DFT results

amorphous SiBCN with 8% H (modelled as Si28B24N54C8H10), reaction B-C + H2 → B-H + H-C of one molecule with one B-C bond, at one 1.55 Å bond picked as typical, with the attacked B bonded to 2 N and 1 C, and the leaving C to 2 B and 2 Si at angles of 99°, 111° and 118° to the bond; rev-vdW-DF2 on r2SCAN+rVV10 geometries (remark: not checked against measurements; the glass is a bond-switching model; this glass's gap and easiest reactions may be those of defects); encounter complex energy relative to the infinitely separated molecule and glass -0.09 eV
amorphous SiCN:H with a hydrogen content of 21 at.% (simulation cell Si46N32C26H28), reaction Si-C + H2O → Si-OH + H-C of one molecule with one Si-C bond, scission of one 1.91 Å bond chosen for its low-energy product, with 2 N and 2 C around the attacked silicon and 1 H and 3 Si around the leaving carbon, whose other bonds lie 84°, 114° and 122° from it; PBE0-D3(BJ) on r2SCAN+rVV10 geometries (remark: not checked against measurements; the glass is a bond-switching model; this glass's gap and easiest reactions may be those of defects); encounter complex energy relative to the infinitely separated molecule and glass -0.64 eV
amorphous SiOCN with 11% H (modelled as Si40O40N18C10H14), reaction Si-O + H2 → Si-H + H-O of one molecule with one Si-O bond, at one 1.66 Å bond picked for a low product, with the attacked Si bonded to 2 O, 1 N and 1 C, and the leaving O to 2 Si at an angle of 172° to the bond; rev-vdW-DF2 on r2SCAN+rVV10 geometries (remark: not checked against measurements; the glass is a bond-switching model); encounter complex energy relative to the infinitely separated molecule and glass 0.08 eV
bridged organosilica glass (SiCOH) with 25% CH2 and 75% O bridges (simulated as Si32C16O48H32), reaction Si-C + HF → Si-F + H-C of one molecule with one Si-C bond, at a typical Si–C linkage of 1.86 Å, target Si bonded to 2 O and 2 C, leaving C to 2 H and 2 Si, with Si–C–X angles of 107°, 110° and 115°; r2SCAN on r2SCAN+rVV10 geometries (remark: not checked against measurements; the glass is a bond-switching model); encounter complex energy relative to the infinitely separated molecule and glass -0.39 eV